Calculated properties

Calculations on CHCCHC_ad → 2 CHC_ad on Rh(100) with r2SCAN+rVV10//rev-vdW-DF2 (remark: the same calculation in rev-vdW-DF2 missed its lab check) yield an activation barrier from the adsorbed reactant of 0.91 eV.
Calculations on the reaction MoH2Cp2* → MoH2(cyclo[CCHCHCHCH])(Cp)* + H* on Mo(110) precovered with 6.8 O per nm² (1.75 nm² cell) with RPBE//rev-vdW-DF2 (remark: an adsorbate's ring lies on the surface, and has nearly left its metal) yield an activation barrier from the adsorbed reactant of 1.36 eV.
Calculations on RuOF4(ads) → RuF4(ads) + O(ads) on Ru(0001) at a C2H5 precoverage of 4.9 nm⁻² (1.02 nm² cell) with rev-vdW-DF2 (remark: this method missed its lab check on clean surfaces' barriers; the layer has a lower arrangement that the search missed; the saddle has no imaginary mode on a rigid slab; the search may have missed a lower arrangement of the layer) yield an activation barrier from the adsorbed reactant of 0.23 eV and an energy of the transition state less that on the clean surface, both relative to the gas of 0.07 eV.
Calculations on the reaction Co(EtCp)2* → Co(cyclo[C(CHCH3)CHCHCHCH])(EtCp)* + H* on Si-terminated CoSi2(111) precovered with 8.1 H per nm² (1.49 nm² cell) with optB88-vdW//rev-vdW-DF2 (remark: the same calculation in rev-vdW-DF2 missed its lab check on clean surfaces' barriers; the layer has a lower arrangement that the search missed) yield an activation barrier from the adsorbed reactant of 1.23 eV.